First-principles data

Ti3VC4 in Cmmm was studied in revTPSS, where its density of states within about 0.2 eV of the Fermi energy equals 0.316 states/eV per atom. ordered LiCd0.5Mg0.5 in F-43m was studied in r2SCAN, where its density of states within about 0.2 eV of the Fermi energy equals 0.352 states/eV per atom and its average electron speed at the Fermi level equals 10.03 10⁵ m/s. V6C3B in R3 (on the lattice of V6C3N) was studied in vdW-DF-C09, where its density of states within about 0.2 eV of the Fermi energy equals 0.523 states/eV per atom. Pb4SO3 in P-43m was studied in revTPSS, where its density of states within about 0.2 eV of the Fermi energy equals 0.224 states/eV per atom. CrMnPt6 in P4/mmm (+2% isotropic strain within the (110) plane) was studied in LAK, where its density of states within about 0.2 eV of the Fermi energy equals 0.826 states/eV per atom, its spin polarization near EF equals 40.55 % and its max. atomic spin moment ms equals 4.122 μB. Co3Ni3Pd2 in Pmmm was studied in r2SCAN, where its density of states within about 0.2 eV of the Fermi energy equals 0.810 states/eV per atom, its spin polarization near EF equals -67.40 % and its max. atomic spin moment ms equals 2.056 μB. BaAuGa2 in Cmcm (at the lattice parameters of BaCuGa2) was studied in r2SCAN, where its density of states within about 0.2 eV of the Fermi energy equals 0.383 states/eV per atom, its G_Hill equals 25.86 GPa, its E_VRH equals 69.62 GPa, its polycrystalline Poisson's ratio ν (Hill average) equals 0.346, its polycrystalline longitudinal elastic wave velocity vl equals 3.572 km/s and its vt (polycrystal) equals 1.732 km/s. Nb5Bi in Cmmm was studied in PBEsol, where its density of states within about 0.2 eV of the Fermi energy equals 0.854 states/eV per atom. indium phosphide (InP) in Pm-3m was studied in LDA, where its density of states within about 0.2 eV of the Fermi energy equals 0.575 states/eV per atom and its average electron speed at the Fermi level equals 9.405 10⁵ m/s. V3MnIr4 in Cmmm was studied in PBEsol, where its density of states within about 0.2 eV of the Fermi energy equals 0.872 states/eV per atom, its spin polarization near EF equals -4.54 % and its max. atomic spin moment ms equals 1.759 μB. Within PBEsol, ordered Hf0.2Ti0.8C in R-3m (-1.5% strain applied along the [11-20] axis) is found to have a density of states within about 0.2 eV of the Fermi energy of 0.151 states/eV per atom, a strain-induced change in total energy of 3.442 meV atom⁻¹ and an applied uniaxial stress (σ > 0 for tension) of -6.939 GPa. Within revTPSS, LiZr4TiGe4 in P4/m is found to have a density of states within about 0.2 eV of the Fermi energy of 0.497 states/eV per atom. Ni2CuS6 in C2/m (at the lattice parameters of Ni2CuSe6) was studied in r2SCAN+D3(BJ), where its density of states within about 0.2 eV of the Fermi energy equals 0.377 states/eV per atom. Mo3Al4 in I4/mmm (on the lattice of Cr3Al4) was studied in TASK, where its density of states within about 0.2 eV of the Fermi energy equals 0.540 states/eV per atom. Within WC, Ti3Cu in Pm-3m (+0.5% isotropic strain within the (110) plane) is found to have a density of states within about 0.2 eV of the Fermi energy of 1.663 states/eV per atom and an average electron speed at the Fermi level of 1.652 10⁵ m/s. Within HSE06, Hf2Pd3Au4 in C2/m (+2.4% strain applied along the [010] axis) is found to have a density of states within about 0.2 eV of the Fermi energy of 0.264 states/eV per atom, a strain-induced change in total energy of 3.239 meV atom⁻¹ and an applied uniaxial stress (σ > 0 for tension) of 2.419 GPa.